Calculated properties

crystal  symmetry  system  theory  result
ordered W0.5Mo0.5Se2  -  isolated sheet, in-plane strain: +2%, biaxial  r2SCAN  electron affinity (EA) 4.19 eV
BaSrZnO3  Imm2  -  PBEsol  formation energy -2.21 eV per atom